First-principles data

TiAl [P4/mmm, tetragonal], unsupported (110) film with a thickness of 2.95 nm, made, hkl in the 4-atom cell basis, number of atomic layers = 21, both surfaces terminated by Al
functional: DFT (r2SCAN)
remark: magnetic here, unlike the bulk, perhaps spuriously; functionals differ widely on its moments
largest atomic magnetic moment: 0.72 μB
lowest atomic magnetic moment (negative if opposed to the largest): -0.29 μB
net sum of the atomic magnetic moments (per 21-atom cell): 0.95 μB

H/Ge(100)-(2×1) with H-Ge-Ge-H dimers, etch step (*Ge)2(*GeH)GeF + HCl(g) → (*Ge)2GeClF + *GeH2 (HCl breaking the Ge-Ge dimer bond), A_cell = 1.28 nm²
functional: rev-vdW-DF2//r2SCAN+rVV10
remark: r2SCAN+rVV10 missed its lab check on barriers
activation barrier (from the adsorbed state): 1.30 eV

dissociation of adsorbed CH3CH2I into CH2CH2I* and H* on Ru(0001) bearing 1.3 2,4-dimethylpentadienyl per nm², 1.59 nm² cell, dmpd: 2,4-dimethylpentadienyl
functional: r2SCAN+rVV10//rev-vdW-DF2
remark: the same calculation in rev-vdW-DF2 missed its lab check on clean surfaces' barriers; the saddle is mainly another motion than the bond's breaking; a reactant or product has no intact minimum; the clean surface's cell may differ in width; the clean surface's value is doubtful; further bonds break past the saddle
energy of the transition state less that on the clean surface, both relative to the gas: 0.21 eV

amorphous In-Zn-O with In:Zn = 1:1, O atom (bonded to 3 In at 2.08 to 2.12 Å), pristine, quenched model 5
functional: r2SCAN with semicore states
remark: such values missed their lab check; a learned potential made the glass
quadrupole coupling C_Q of ¹⁷O: 6.25 MHz